{"formula": "adsorbate-free cubic-phase TaN(100) with structural distortion", "case": "surface Ta atom (bonded to 5 N, and to Cl of the adsorbate; 0.5 Å below the adsorbate-free surface's top heavy atom) beside reacted SiH3Cl (split into SiH2 (on N and Ta), H (on Ta) and Cl (on Ta)), adsorbate coverage of 0.65 per nm²", "xc": "r²SCAN on r²SCAN+rVV10 geometries", "remark": "the thin slab distorts; the surface is metastable, as it has a lower form; other products may be lower", "initial-state Bader charge of Ta (no core hole) [e]": 1.89, "final-state Bader charge of Ta, including the core-hole charge [e]": 1.37}